At the r2SCAN level, CaAg₂V₄O₁₂ (111) (space group P4/nbm, #125) shows a surface energy per unit area of 0.52 J m⁻².

At the r²SCAN+rVV10 level, CdAlBS₄ (211) (space group I4̄, #82) shows a surface energy per unit area of 0.66 J m⁻².